First-principles data

- Co3 Ni3 Pt2 in P-4m2, #115, -1% biaxial strain in the (001) plane: CHGNet 0.3.0 (machine-learned potential) strain energy 1.089 meV atom⁻¹, average of the two in-plane principal stresses (tension taken as positive) -1.315 GPa
- chalcopyrite AgInS2 in I-42d, +3% biaxial strain in the (110) plane, other dimensions held: DFT (PBEsol) strain energy 16.63 meV atom⁻¹, average of the two in-plane principal stresses (tension taken as positive) 3.728 GPa
- ordered Si0.5Ge0.25Sn0.25 in P-4m2, #115, -2.4% biaxial strain in the (001) plane: GFN1-xTB (tight binding) strain energy 8.807 meV atom⁻¹, average of the two in-plane principal stresses (tension taken as positive) -2.342 GPa
- In4PAs2Sb in Pmm2, +1.2% biaxial strain in the (001) plane: GFN1-xTB (tight binding) strain energy 1.163 meV atom⁻¹, average of the two in-plane principal stresses (tension taken as positive) 0.524 GPa
- RuIrCo2 in C2/m, -1.6% uniaxial strain along [010]: PET-OMat-S (machine-learned potential) strain energy 4.062 meV atom⁻¹, stress along the uniaxial loading direction (positive for tension) -6.569 GPa
- AuSn8Sb in C222, -2.4% biaxial strain in the (001) plane, other dimensions held: r2SCAN meta-GGA strain energy 10.79 meV atom⁻¹, average of the two in-plane principal stresses (tension taken as positive) -2.883 GPa
- Cr1 Mn1 O4 in Cmmm, #65, +1.6% uniaxial strain along [001]: MACE-MPA-0 (machine-learned potential) strain energy 2.717 meV atom⁻¹, stress along the uniaxial loading direction (positive for tension) 5.486 GPa
- C1 In2 Te1 in R3m, #160, -1% biaxial strain in the (0001) plane: DFT (PBE) strain energy 2.096 meV atom⁻¹, average of the two in-plane principal stresses (tension taken as positive) -1.265 GPa